First-principles data

| Formula | Space group | Case | Theory | ΔV/V0 [%] |
|---|---|---|---|---|
| trigonal VTiSiC3 | P3m1, No. 156 | at a pressure of 3 GPa | r²SCAN | -1.456 |